When a parallel bilayer of WSi2N4 in AbBcBbA AbBcBbA stacking (under a normal load of 8 GPa, stacking sequence read from the bottom, uppercase = anion) is calculated with HSE06-D3(BJ) on r2SCAN+rVV10 geometries (remark: not checked against measurements; sensitive to the layer spacing, which this method didn't relax), the energy (enthalpy) relative to AbBcBbA BcCaCcB stacking is 252.23 meV per unit cell.